Computed values

With r2SCAN on r2SCAN+rVV10 geometries, we obtain for an N atom (bonded to N) of intact adsorbed N2 on bare NiSi(010), in the setting Pnma, whose b is the shortest axis (coverage 0.89 per nm²) (remark: the thin slab distorts; the surface is metastable, as it has a lower form) a Bader charge of N (ground state) of 0.18 e, a Bader charge of N (with the core hole, counting its charge) of -0.63 e and an adsorbate's gain of Bader electrons with the core hole (which overstates the charge transfer) of 0.99.
With r2SCAN on r2SCAN+rVV10 geometries, we obtain for a surface N atom (bonded to 5 Ti, and to Hf of the adsorbate; 0.3 Å above the adsorbate-free surface's top heavy atom) beside intact adsorbed HfCp(NMe2)3 on clean (100)-oriented TiN surface (0.86 nm⁻² coverage) a Bader charge of N (ground state) of -1.87 e and a Bader charge of N (with the core hole, counting its charge) of -1.55 e.
Calculations on an N atom (bonded to 2 C and Hf; accepting an H bond from O; one of 2 alike) of intact adsorbed HfCp(NMe2)3 on hydroxyl-covered monoclinic HfO2(-111) with OH densities of 2.3 nm⁻² (terminal) and 2.3 nm⁻² (bridging) (0.76 nm⁻² coverage) with r2SCAN on r2SCAN+rVV10 geometries yield a Bader charge of N (ground state) of -1.28 e, a Bader charge of N (with the core hole, counting its charge) of -1.20 e and an adsorbate's gain of Bader electrons with the core hole (which overstates the charge transfer) of 0.10.
Calculations on oxygen at the nitrogen position complexed with the nitrogen vacancy (O_{N}–V_{N}) in 2H-AlN (net charge -2 e) with r2SCAN yield a Bader charge of N (one atom 3.6 Å from the defect's centre) of -2.38 e, a Bader charge of N (mean over 2 atoms 3.7 Å from the defect's centre) of -2.43 e, a Bader charge of N (mean over 2 atoms 4.0 Å from the defect's centre) of -2.40 e, a Bader charge of N (mean over 2 atoms 4.1 Å from the defect's centre) of -2.40 e, a Bader charge of Al (one atom 4.2 Å from the defect's centre) of 2.40 e and a Bader charge of N (mean over 2 atoms 4.3 Å from the defect's centre) of -2.40 e.